Calculated properties

At the ωB97M-V//ωB97X-D3(BJ) level, the gas-phase electron-impact dissociative ionization HfCl(OH) + e⁻ → OH⁺ + HfCl + 2e⁻ (remark: not checked against measurements; the spin-orbit correction may lower a closed shell slightly too much) shows a thermochemical threshold E<sub>th</sub>(0 K) of 18.74 eV.
At the B2GP-PLYP-D3(BJ)//ωB97X-D3(BJ) level, the gas-phase dissociative ionization e⁻ + NiCl2(AsH3) → NiCl2 + AsH3⁺ + 2 e⁻ (remark: not checked against measurements) shows a thermochemical threshold E<sub>th</sub>(0 K) of 10.35 eV.
At the PBE0-D3(BJ)//ωB97X-D3(BJ) level, the gas-phase dissociative ionization e⁻ + Sn(OEt) → Sn⁺ + OEt + 2 e⁻ (remark: not checked against measurements; a structure keeps a stray imaginary mode) shows a thermochemical threshold E<sub>th</sub>(0 K) of 10.14 eV.
According to ωB97M-V//ωB97X-D3(BJ), the gas-phase dissociative ionization e⁻ + SnCl4(SMe2) → SnCl4⁺ + Me2S + 2 e⁻ (remark: not checked against measurements) has a thermochemical threshold E<sub>th</sub>(0 K) of 11.75 eV.
According to CCSD(T)//ωB97X-D3(BJ), the gas-phase dissociative electron attachment e⁻ + Ti(OMe) → Ti + OCH3⁻ (remark: not checked against measurements; a ground state's spin is unsure) has a thermochemical threshold E<sub>th</sub>(0 K) of 2.35 eV.
According to r²SCAN-D4//ωB97X-D3(BJ), the gas-phase dissociative electron attachment e⁻ + SnEt2Cl → SnEtCl⁻ + C2H5 (remark: not checked against measurements) has a thermochemical threshold E<sub>th</sub>(0 K) of -0.16 eV.
According to CCSD(T)//ωB97X-D3(BJ), the Sc(OH)<sub>2</sub>⁺ + OH⁻ channel in the electron-impact ion-pair dissociation of gas-phase Sc(OH)<sub>3</sub> (remark: not checked against measurements) has a thermochemical threshold E<sub>th</sub>(0 K) of 9.83 eV.
At the ωB97M-V//ωB97X-D3(BJ) level, the gas-phase dissociative ionization e⁻ + GaMe2(NCO) → GaMe2⁺ + NCO + 2 e⁻ (remark: not checked against measurements) shows a thermochemical threshold E<sub>th</sub>(0 K) of 10.55 eV.
At the PBE0-D3(BJ)//ωB97X-D3(BJ) level, the loss of Cl⁻ from PdCl<sub>2</sub> on gas-phase electron attachment to leave neutral PdCl (remark: not checked against measurements) shows a thermochemical threshold E<sub>th</sub>(0 K) of -1.15 eV.
At the r²SCAN-D4//ωB97X-D3(BJ) level, the loss of O⁻ from RuOBr on gas-phase electron attachment to leave neutral RuBr (remark: not checked against measurements; a ground state's spin is unsure) shows a thermochemical threshold E<sub>th</sub>(0 K) of 3.66 eV.
At the B2GP-PLYP-D3(BJ)//ωB97X-D3(BJ) level, the gas-phase dissociative ionization e⁻ + TiCl(OMe)3 → Ti(OMe)3 + Cl⁺ + 2 e⁻ (remark: not checked against measurements) shows a thermochemical threshold E<sub>th</sub>(0 K) of 17.30 eV.
According to ωB97M-V//ωB97X-D3(BJ), dissociative ionization of gaseous TiCl<sub>3</sub>(O<sub>2</sub>CH) to TiCl<sub>3</sub>⁺ + O<sub>2</sub>CH + 2e⁻ by electron impact (remark: not checked against measurements) has a thermochemical threshold E<sub>th</sub>(0 K) of 13.00 eV.